Calculated properties

Rh<sub>2</sub>Pd<sub>2</sub>Pt (space group Cmcm) by DFT-r2SCAN => resistivity times mean free path along worst axis 10.1 ×10⁻¹⁶ Ω m²
Sr2AcCoO5 (space group I4/mcm) by r²SCAN+U => mean spins with what they induce (Co) 4 μB